DFT results

According to OFR2, AlPSSe3 [P1, triclinic] has a directionally averaged hole effective mass (harmonic mean) of 0.800 m_e.

According to r2SCAN+D3(BJ), TaTiGeSi3 [C2, monoclinic] has a formation energy from the elements of -0.49 eV per atom.

According to DFT (PBEsol), the Ag-Cu-Ru compound Ag2CuRu [P4mm, tetragonal] has a formation energy from the elements of 0.32 eV per atom.

At the SOGGA level, In4Ge2TeS [I-4, tetragonal] shows a formation energy from the elements of -0.10 eV per atom.